Simulation summary

Bi-doped β-Ga$_{2}$O$_{3}$ (C2/m, 1.67% of Ga sites substituted, 6.3×10²⁰ cm⁻³), neutral dopants periodically arranged on sites with 6-fold oxygen coordination, undoped lattice constants from r2SCAN, SOC omitted
functional: LAK on r2SCAN geometries
remark: not checked against measurements
dopant scattering strength for electrons 0.92 eV from the band edge at scattering vector 0.56 Å⁻¹, as rms matrix element times cell volume: 110 eV Å³

F-doped rutile GeO$_{2}$ (P42/mnm) with 2.08% of the O sites substituted (1.5×10²¹ cm⁻³), periodic charge-neutral doping, pristine r2SCAN lattice constants, SOC not included
functional: TASK on r2SCAN geometries
remark: not checked against measurements
dopant scattering strength for electrons 1.54 eV from the band edge at scattering vector 0.73 Å⁻¹, as rms matrix element times cell volume: 26 eV Å³

sulfur-doped R3m InGaZnO$_{4}$ with a dopant concentration of 1.4×10²¹ cm⁻³ (2.78% of the oxygen sites), Ga/Zn layer-ordered crystal, charge-neutral dopants repeated periodically, Ga_1Zn_3-coordinated Cs site, cell at the pristine-host r2SCAN lattice, spin-orbit omitted
functional: r2SCAN
remark: not checked against measurements; another form is close in energy, and other methods may prefer it
dopant scattering strength for electrons 1.51 eV from the band edge at scattering vector 0.73 Å⁻¹, as rms matrix element times cell volume: 19 eV Å³

2H-MoTe$_{2}$ (space group P63/mmc) with S replacing 2.08% of the Te atoms (5.4×10²⁰ cm⁻³), layered bulk, periodic dopants (q = 0), undoped r2SCAN+rVV10 cell, w/o SOC
functional: HSE06 on r2SCAN+rVV10 geometries
remark: not checked against measurements
dopant scattering strength for electrons 0.02 eV from the band edge at scattering vector 0.59 Å⁻¹, as rms matrix element times cell volume: 3 eV Å³

Ge-doped InSb (F-43m, 9.0×10²⁰ cm⁻³, 6.25% of In sites substituted), neutral dopant repeated periodically, cell clamped at the dopant-free r2SCAN+rVV10 lattice, SO coupling ignored
functional: r2SCAN
remark: not checked against measurements; the doped cell's gap is inverted
dopant scattering strength for electrons 0.72 eV from the band edge at scattering vector 0.96 Å⁻¹, as rms matrix element times cell volume: 140 eV Å³

MgZnO2 (Pmc21) with Ga on 12.5% of the Zn sites (2.6×10²¹ cm⁻³), ordered alloy, periodic array of neutral dopants, at the undoped r2SCAN lattice, no spin-orbit coupling
functional: HSE06 on r2SCAN geometries
remark: not checked against measurements
dopant scattering strength for electrons 1.88 eV from the band edge at scattering vector 0.96 Å⁻¹, as rms matrix element times cell volume: 26 eV Å³

InN (P63mc) with O on 1.39% of the N sites (4.5×10²⁰ cm⁻³), periodic array of neutral dopants, at the undoped r2SCAN lattice, no spin-orbit coupling
functional: LAK on r2SCAN geometries
remark: not checked against measurements
dopant scattering strength for electrons 0.90 eV from the band edge at scattering vector 0.37 Å⁻¹, as rms matrix element times cell volume: 52 eV Å³

Bi-doped InSb (F-43m, 4.5×10²⁰ cm⁻³, 3.12% of Sb sites substituted), neutral dopant repeated periodically, cell clamped at the dopant-free r2SCAN+rVV10 lattice, SO coupling ignored
functional: LAK on r2SCAN geometries
remark: not checked against measurements
dopant scattering strength for electrons 0.74 eV from the band edge at scattering vector 0.83 Å⁻¹, as rms matrix element times cell volume: 26 eV Å³

molybdenum-doped Zn$_{2}$SnO$_{4}$ (P$_{4122}$) (Mo on 3.12% of Zn sites, 7.7 × 10²⁰ Mo atoms per cm³), neutral dopants periodically arranged on sites with 6-fold oxygen coordination, undoped lattice constants from r2SCAN, SOC omitted
functional: LAK on r2SCAN geometries
remark: not checked against measurements
dopant scattering strength for electrons 1.11 eV from the band edge at scattering vector 0.63 Å⁻¹, as rms matrix element times cell volume: 16 eV Å³

anatase-phase TiO$_{2}$ (space group I41/amd) with 3.12% of the Ti atoms replaced by W (9.1×10²⁰ cm⁻³), periodic charge-neutral doping, pristine r2SCAN lattice constants, SOC not included
functional: r2SCAN
remark: not checked against measurements
dopant scattering strength for electrons 0.12 eV from the band edge at scattering vector 0.66 Å⁻¹, as rms matrix element times cell volume: 41 eV Å³

2H-WSe$_{2}$ (space group P63/mmc) with Cl replacing 1.56% of the Se atoms (5.0×10²⁰ cm⁻³), layered bulk, periodic dopants (q = 0), undoped r2SCAN+rVV10 cell, w/o SOC
functional: LAK on r2SCAN+rVV10 geometries
remark: not checked against measurements
dopant scattering strength for electrons 0.02 eV from the band edge at scattering vector 1.10 Å⁻¹, as rms matrix element times cell volume: 42 eV Å³

anatase-phase TiO$_{2}$ (space group I41/amd) with 1.56% of the O atoms replaced by Cl (9.1×10²⁰ cm⁻³), dopants neutral and periodically arranged, cell fixed at undoped r2SCAN, Wyckoff site symmetry m, no SOC
functional: LAK on r2SCAN geometries
remark: not checked against measurements; another form is close in energy, and other methods may prefer it
dopant scattering strength for electrons 0.12 eV from the band edge at scattering vector 0.66 Å⁻¹, as rms matrix element times cell volume: 28 eV Å³

2H-WS$_{2}$ (space group P63/mmc) doped with 2.3×10²¹ cm⁻³ tellurium occupying 6.25% of the sulfur sites, layered bulk, periodic dopants (q = 0), undoped r2SCAN+rVV10 cell, w/o SOC
functional: HSE06 on r2SCAN+rVV10 geometries
remark: not checked against measurements
dopant scattering strength for electrons 0.01 eV from the band edge at scattering vector 1.14 Å⁻¹, as rms matrix element times cell volume: 19 eV Å³

BAs (F-43m) with Te on 1.56% of the As sites (5.7×10²⁰ cm⁻³), periodic array of neutral dopants, at the undoped r2SCAN lattice, no spin-orbit coupling
functional: HSE06 on r2SCAN geometries
remark: not checked against measurements
dopant scattering strength for electrons 0.01 eV from the band edge at scattering vector 0.66 Å⁻¹, as rms matrix element times cell volume: 40 eV Å³